Simulation summary

NiAl4 (I4/mmm) by PBEsol+DMFT → maximum long-time d-shell magnetic moment in the paramagnetic phase 0.020 μB, largest instantaneous d-shell moment m_inst 0.930 μB, m*/m_band 1.048
rhombohedral LiFe2IO6 (R3, #146), at the lattice parameters of LiNi2IO6 by PBEsol+DMFT → maximum long-time d-shell magnetic moment in the paramagnetic phase 4.686 μB, largest instantaneous d-shell moment m_inst 4.714 μB
Pd7Sn (Fm-3m) by PBEsol+DMFT → maximum long-time d-shell magnetic moment in the paramagnetic phase 0.074 μB, largest instantaneous d-shell moment m_inst 0.713 μB, m*/m_band 1.134
cubic Ti2RhZn (Fm-3m, #225) by PBEsol+DMFT → maximum long-time d-shell magnetic moment in the paramagnetic phase 0.249 μB, largest instantaneous d-shell moment m_inst 1.679 μB, m*/m_band 1.260